Calculated properties

Crystal	Space group	System	Method	Result
cubic Co1 Fe4 Ti1	F-43m, No. 216	-	PBEsol+DMFT	long-time d-shell moment in the paramagnet (maximum over sites) 1.233 μ_B; maximum short-time (τ = 0) d-shell moment 2.119 μ_B; quasiparticle mass enhancement 3.007
WV2O6	P42/mnm	-1.5% uniaxial strain along [100]	PBEsol+DMFT	long-time d-shell moment in the paramagnet (maximum over sites) 1.911 μ_B; maximum short-time (τ = 0) d-shell moment 2.154 μ_B
rhombohedral Ni1 S6 Ti3	R-3, No. 148	-	PBEsol+DMFT	long-time d-shell moment in the paramagnet (maximum over sites) 0.252 μ_B; maximum short-time (τ = 0) d-shell moment 1.508 μ_B; quasiparticle mass enhancement 1.348
tetragonal Co4 Fe3 Si1	I4/mmm, No. 139	-	PBEsol+DMFT	long-time d-shell moment in the paramagnet (maximum over sites) 2.406 μ_B; maximum short-time (τ = 0) d-shell moment 2.674 μ_B
monoclinic Cr3 Ge5 Se2 Te6	Cm, No. 8	-	PBEsol+DMFT	long-time d-shell moment in the paramagnet (maximum over sites) 4.141 μ_B; maximum short-time (τ = 0) d-shell moment 4.252 μ_B
rhombohedral C2 Li1 Mn1 O6	R-3, No. 148	-	PBEsol+DMFT	long-time d-shell moment in the paramagnet (maximum over sites) 3.900 μ_B; maximum short-time (τ = 0) d-shell moment 3.969 μ_B
trigonal Co3 Re2 Zn1	P-3m1, No. 164	-	PBEsol+DMFT	long-time d-shell moment in the paramagnet (maximum over sites) 0.770 μ_B; maximum short-time (τ = 0) d-shell moment 1.579 μ_B; quasiparticle mass enhancement 1.852
monoclinic Ag2 Ba2 S1 Se4 Ti1	Cm, No. 8	-	PBEsol+DMFT	long-time d-shell moment in the paramagnet (maximum over sites) 0.093 μ_B; maximum short-time (τ = 0) d-shell moment 1.451 μ_B; quasiparticle mass enhancement 1.112